DFT results

Formula  Symmetry  Theory  ΔE$_{ads}$ of CO (ML potential for both geometry optimisation and energy) [eV]
Y$_2$Ru$_2$Si(112)  Immm  PET-MAD, on a structure that it relaxed and DFT didn't  -2.94